Simulation summary

With r2SCAN, we obtain for MnAg5 (Cmmm) a volume per atom of 17.1 Å^3/atom.
With r²SCAN-L, we obtain for PtCo2 (#164) a volume per atom of 12.7 Å^3/atom.
With MACE-MPA-0 (machine-learned potential), we obtain for ScAl2 (P6/mmm) a volume per atom of 18.3 Å^3/atom.
Calculations on SnSb3 (#166) (uniaxially strained by -2% along [11-20]) with SevenNet-l3i5 (machine-learned potential) yield an E_strain of 1.445 meV per atom and a uniaxial stress σ (positive in tension) of -0.719 GPa.
Calculations on Ba3TiAl2O9 (P-3m1) (on the lattice of Sr3TiAl2O9) with r2SCAN yield an average nearest-neighbor distance ⟨d_NN⟩ of 2.067 Å and a mean bond length between the Ba site and its 12 nearest neighbours of 2.713 Å.
With HSE06+D3(BJ), we obtain for C7H6N4Te (#2) a calculated bandgap energy of 2.24 eV.
Calculations on Sc8TeS3 (#107) with mBEEF (remark: doubtful: it includes the strain energy of another functional's geometry) yield a formation energy per atom of -1.12 eV atom⁻¹.
As measured, CdTe (P63mc) has a density of 5.9 g/cm³ (wurtzite, 300 K) and a = 4.57, c = 7.47 Å (hexagonal). Calculations on wurtzite cadmium(II) telluride (#186) with PBEsol yield a ρ_calc of 5.821 g/cm3, an average nearest-neighbor distance ⟨d_NN⟩ of 2.811 Å, a length of lattice vector a of 4.585 Å, a unit cell dimension c of 7.521 Å and a mean bond length between the Cd site and its 4 nearest neighbours of 2.812 Å.